Simulation summary

Calculations on the reaction C5H13O2Si* + H2O → C5H14O3Si + H* at a full inhibitor layer of trimethoxy(propyl)silane (bound by Si(nPr)(OMe)3 → SiC5H13O2* + CH3O*; 1.7 per nm²) on bare TiN(100) surface (1.78 nm² supercell, gas pressure 10 Pa) with transition-state theory on optB88-vdW//r²SCAN+rVV10 (remark: r2SCAN+rVV10 missed its lab check on layers' densities and losses; other bonds change too) yield a Arrhenius activation energy of the reaction from the adsorbed state (250 °C) of 1.53 eV, a log10 of the rate constant of the reaction from the adsorbed state in s⁻¹ (250 °C) of -1.7 and a log10 of the reaction probability per collision (250 °C) of -14.0.
Calculations on HfI4 adsorbed on a full inhibitor layer of bis(dimethylamino)dimethylsilane (bound by SiMe2(NMe2)2 + H* → SiC4H12N* + C2H7N; 1.7 per nm²), less one molecule per cell, on amorphous HfO2 with 6.7 OH per nm² (1.19 nm² cell, gas at 10 Pa) with transition-state theory on r²SCAN+rVV10 (remark: not checked against measurements; one patch of a glass that a learned potential made; with estimated vibrations) yield a log10 of the equilibrium fractional coverage by the intact molecule, ignoring reactions (250 °C) of -2.0.